With HSE, we obtain for Si-on-C substitution near the interface of a nitrided SiO2 layer on 4H-SiC(11-20) (4H-SiC region, 3.8 Å from interface no. 2, 4 Si in the site's first coordination shell) (remark: one site in one model; this method missed its lab check) an isotropic 29Si hyperfine splitting constant of the atom bearing the most spin density, in the +1 charge state of -6.7 MHz.